Calculated properties

KY2CuS4 (Cmcm); r²SCAN; calculated bandgap 1.20 eV
WSeBr4 (Cc); HSE06; calculated bandgap 1.87 eV